DFT results

CaIrP in I4_1md by DFT (r2SCAN) → DOS(EF) 0.45 per eV per atom
Y2Au2Pb in P4_2/mnm by DFT (r2SCAN) → small-sphere absorption in water over the 400–700 nm range 18 μm²/μm³, small-sphere absorption in water over the 700–1350 nm range 3.6 μm²/μm³